DFT results

We ran r²SCAN on Sr6Ag3Fe5O10Se4 (C222) and found that its mean Bader charge on silver atoms is 0.21 e, its mean Bader charge on strontium atoms is 1.58 e, its mean Bader charge on iron atoms is 1.51 e, its mean Bader charge on oxygen atoms is -1.34 e and its mean Bader charge on selenium atoms is -1.05 e.
We ran r2SCAN+U+rVV10 on K2NiI4 (P-1, #2) and found that its Ni–I nearest-neighbor distance is 2.59 Å and its K–I nearest-neighbor distance is 3.53 Å.
We ran r²SCAN on CoAu3Sn6 (P21/c, #14) and found that its Bader volume averaged over Co sites is 14.2 Å³, its Bader volume averaged over Au sites is 24.6 Å³ and its Bader volume averaged over Sn sites is 22.7 Å³.
We ran r²SCAN on Sc2WSi2 (P4/mbm, #127) and found that its shear modulus is 102 GPa, its modulus of elasticity in tension is 246 GPa, its ν is 0.21, its density is 6.43 g/cc, its modulus of hydrostatic compression is 137 GPa and its universal anisotropic index is 0.26.